At the PBEsol level, NbVCr<sub>4</sub> in Pmma, #51 (SL with (m, n) = (2, 2)) shows a V/N of 12.8 Å3/atom.
According to r2SCAN, PtCu3 in I4/mmm has a spectral reflectance at 589 nm of 65.42 %, a n(589 nm) of 2.270, a k at 589 nm of 3.945 and a k at 193 nm of 1.793.